DFT results

With MACE-MPA-0 (machine-learned potential), we obtain for Y4O4TeSe (Cmmm) an average volume per atom of 19 Å³/atom.

Calculations on the (010) face of intermetallic NbMo (No. 65) (9.1-Å-thick slab) with DFT-r2SCAN yield a calculated band gap of 0.0 eV.

Calculations on V_Cd[0] in ordered Cd0.5Hg0.5S (No. 160) (28 atoms per supercell, pure elements as reference) with r2SCAN+rVV10 yield a defect formation enthalpy ΔH_f of 4.1 eV.

Calculations on a nanosheet of Sn3SeS2O3 with DFT-PBE (remark: doubtful) yield a valence band maximum below the vacuum level of 6.7 eV.

With DFT (LDA), we obtain for the (001) surface of alpha-ZrSi (Pnma) (10.6 Å film) a density of states within about 0.2 eV of the Fermi energy of 0.719 states/eV per atom.

With MACE-MPA-0 (machine-learned potential), we obtain for intermetallic RuCuAl4 (No. 97) a bulk elastic modulus of 107 GPa.

Calculations on intermetallic MnCo3 (No. 47) with DFT-PBE yield a lowest zone-center optical phonon frequency (negative if imaginary) of 158.0 1/cm.

Calculations on V_Ge[0] (next to 3 Si and 1 Sn) in ordered Sn0.25Si0.25Ge0.5 (No. 160) (28-atom simulation cell) with revPBE yield a density of states within about 0.4 eV of the Fermi energy of 0.234 states/eV per atom.